Simulation summary

| compound | symmetry | system | measured | method | remark | result |
|---|---|---|---|---|---|---|
| Au₃Cu₃Pt₂ | P2/m | - | - | WC+SOC | - | calculated electronic band gap 0.00 eV |
| Hf4CoGa | P4/mcc | - | - | SevenNet-0 (machine-learned potential) | - | heat of formation -0.40 eV per atom |
| Pd2Sn3 | P-3m1 | - | - | r2SCAN | - | density of states N(E) averaged over approximately E_F ± 0.2 eV 0.443 states/eV per atom |
| Ga₂Cu₄AgLiS₈ | Amm2 | - | - | optPBE-vdW | - | volume per atom 19.7 Å³/atom |
| RuW₂Ta | Fm3̄m | - | - | PBEsol+DMFT | - | largest persistent d-electron local moment in the paramagnet 0.140 Bohr magnetons; instantaneous d-shell moment (maximum over sites) 1.572 Bohr magnetons; m*/m_band 1.063 |
| RuBaO₄ | I4₁/amd | on the lattice of CaRuO4 | - | HSE06 | - | calculated electronic band gap 2.28 eV |
| Sn₂TaZrTe₈ | P2/m | - | - | rev-vdW-DF2 | - | density of states N(E) averaged over approximately E_F ± 0.4 eV 0.535 states/eV per atom |
| ZnAg₂SiS₄ | Pc | +1.5% uniaxial strain along [001] | unstrained ZnAg2SiS4 (monoclinic, Pc): band gap = 3.28 eV (direct) | HSE06 | - | calculated electronic band gap 2.95 eV |
| CeAg₂N₂ | P3̄m1 | +1.2% biaxial strain in the (0001) plane | - | r2SCAN | - | unit-cell parameter a 3.674 Å; unit-cell parameter c 6.506 Å; crystallographic density D_x 8.381 g cm⁻³; mean nearest-neighbour (NN) spacing 2.425 Å; shortest N–X distance (X in the first shell) 2.413 Å; distance from N to its farthest first-shell neighbor 2.442 Å |
| Ti₂FeSi₂ | C2/m | - | - | PET-OMat-S (machine-learned potential) | - | isotropic shear modulus μ (Hill approximation) 88.76 GPa; Hill Young's modulus E_H 224.9 GPa; isotropic Poisson ratio (VRH) 0.267; isotropic aggregate V_P 7.532 km/s; transverse sound velocity v_t of the polycrystalline aggregate 4.249 km/s; elastic-constant Debye temperature T_D 583.4 K |
| Cd₂BaK₂S₄ | C2/m | - | - | r2SCAN | - | electron effective mass 0.32 m₀ |
| NiPtMoNb | Pmmm | - | - | r2SCAN | - | volume per atom 14.6 Å³/atom |
| Ni₃BaO₄ | Cmmm | - | - | HSE06 | not the ground state | maximum site-projected spin moment 1.618 Bohr magnetons |
| KGdSSe | R3m | on the lattice of KLaSSe | - | r2SCAN | - | maximum site-projected spin moment 6.770 Bohr magnetons |
| ZrNb₂TaS₈ | P6̄m2 | - | - | rev-vdW-DF2 | - | calculated electronic band gap 0.00 eV |
| CuPt-ordered Ga₂PAs | - | - | GaP0.5As0.5 (alloy, F-43m): band gap = 2.05 eV | HSE06@PBE | - | calculated electronic band gap 1.78 eV |
| ScNbZn4 | F-43m | - | - | SCAN | - | density of states N(E) averaged over approximately E_F ± 0.2 eV 1.421 states/eV per atom |
| VFeIrNi | Pmmm | +0.5% biaxial strain in the (001) plane | - | r2SCAN | doubtful | volume per atom 12.5 Å³/atom |
| L21 InPd₂Mn | - | +3% biaxial strain in the (001) plane, other dimensions held | - | r2SCAN | - | magnetization M 1.12 μB per atom |
| scheelite-type lutetium orthovanadate | I4₁/a | +2.25% shear strain between [001] and [100] | - | PBEsol | doubtful: the differences between the cells may be largely numerical noise or rounding | electron effective mass 2.07 m₀ |
| Li₃Cs₃As₂ | R3̄m | - | - | MACE-MPA-0 (machine-learned potential) | - | volume per atom 34.7 Å³/atom |
| Zn₂Si₂P₃As | C2 | - | - | PBEsol | - | volume per atom 19.3 Å³/atom |
| C52H62Si2 | P-1 | - | - | HLE17 | - | calculated smallest direct gap 0.653 eV |
| W₄CrSc | Cm | at 6 GPa | - | mBEEF | - | density of states N(E) averaged over approximately E_F ± 0.2 eV 0.660 states/eV per atom |
| Sc5Bi4Te | I4/mmm | on the lattice of Sc5Bi4Se | - | r2SCAN | - | mean nearest-neighbour (NN) spacing 2.945 Å; mean distance between the tellurium site and the 6 closest atoms 2.956 Å |
| TaPd5Si | P4/mmm | - | - | LDA | - | density of states N(E) averaged over approximately E_F ± 0.2 eV 0.743 states/eV per atom |
| BaNiPb3 | I4mm | on the lattice of BaPdPb3 | - | r2SCAN | - | density of states N(E) averaged over approximately E_F ± 0.2 eV 0.394 states/eV per atom; isotropic shear modulus μ (Hill approximation) 19.12 GPa; Hill Young's modulus E_H 48.99 GPa; second-order elastic constant C11 62.23 GPa; second-order elastic constant C12 29.93 GPa; second-order elastic constant C13 22.28 GPa |
| wolframite-type scandium niobate | - | - | - | HSE06+BSE | - | ground-state direct-exciton binding energy 0.832 eV; energy of the first bright exciton 4.463 eV; BSE refractive index at 589 nm 2.300 |
| C₄H₁₂AuN₂O₆ | C2/c | - | - | vdW-DF-cx | doubtful: it includes the strain energy of another functional's geometry | heat of formation -0.58 eV per atom |
| In₈P₇Sb | P4̄m2 | - | - | TASK | - | electron effective mass 0.10 m₀ |
| antifluorite magnesium germanide | - | +2% biaxial strain in the (111) plane, other dimensions held | - | r2SCAN | - | strain energy 7.057 meV/atom; mean in-plane normal stress in the tension-positive convention 2.624 GPa |
| C16H4F6P2S2 | P-1 | - | - | DD-RSH-CAM | - | calculated electronic band gap 3.24 eV |